DFT results

compound  space group  case  method  result
TaTiCa2O6  I4/m  -  revPBE  electronic density of states near the Fermi level (within about 0.2 eV) 0.250 states/eV per atom
RhCo2Ni  P3m1  -  DFT (LDA)  electronic density of states near the Fermi level (within about 0.2 eV) 1.256 states/eV per atom; mean magnitude of the group velocity on the Fermi surface 2.662 10⁵ m/s; near-EF spin polarization -32.69 %; largest local spin magnetic moment μ_spin 1.733 Bohr magnetons
W2Ta2CN  P2/m  +1.5% axial strain along [100] at fixed cross-section  DFT-r2SCAN  electronic density of states near the Fermi level (within about 0.2 eV) 0.438 states/eV per atom; E(ε) − E(0) 3.775 meV per atom; stress along the uniaxial loading direction (positive for tension) 6.541 GPa
CoRuSi2  P4/mmm  -  DFT-r2SCAN  electronic density of states near the Fermi level (within about 0.2 eV) 0.426 states/eV per atom